DFT results

compound; symmetry; case; functional; result
B1 La1 Ni4; P6/mmm; element: H; r2SCAN; "average binding energy of interstitial H 0.37 eV atom⁻¹; volume expansion upon H insertion 7.0 %; number of H atoms inserted per formula unit 1.5; energy above the convex hull of competing phases when fully loaded with hydrogen 38 meV atom⁻¹; magnitude of the volume change per added H atom 3.6 Å³"
B4 Be4 Ti1 W1; Cmmm; -; r2SCAN; total magnetic moment per atom 0.0 μ_B/atom